According to PBEsol, Sc3InAl2N6 (space group Cm) has a conduction-band effective mass of 0.49 m_e.
According to LDA, zinc-blende GaN (space group F-43m) (+2% biaxial strain in the (110) plane) has a conduction-band effective mass of 0.15 m_e. As measured, unstrained GaN (zincblende, F-43m) has an electron mass of 0.15 m_e.
According to PBE, ZrSiO4 (space group Imm2) (+3.6% shear strain between [100] and [001]) has a conduction-band effective mass of 0.69 m_e.
At the PBEsol level, ZnCdGe2O6 (space group R3) shows a conduction-band effective mass of 0.21 m_e.
According to LDA, Al3Ga2InN6 (space group Cm) has a conduction-band effective mass of 0.24 m_e.
At the PBEsol level, InSc2YN4 (space group R-3m) ((10-10) plane strained biaxially by +1%) (remark: doubtful) shows a conduction-band effective mass of 0.37 m_e.
According to LDA, Al2GaInN4 (space group P-42m) has a conduction-band effective mass of 0.22 m_e.
According to WC, HZO (space group P-4m2) has a conduction-band effective mass of 0.86 m_e.
According to vdW-DF, PbF2 (space group Fm-3m) (-2.4% biaxial strain in the (001) plane) has a conduction-band effective mass of 0.65 m_e.
At the PBE level, SnSi2O6 (space group C2) (at p = 3 GPa) shows a conduction-band effective mass of 0.56 m_e.
At the r2SCAN level, WMo3Te8 (space group Imm2) (at 4.5 GPa) (remark: doubtful) shows a conduction-band effective mass of 0.43 m_e.
According to r2SCAN, BaSrTi2O6 (space group Amm2) has a conduction-band effective mass of 0.68 m_e.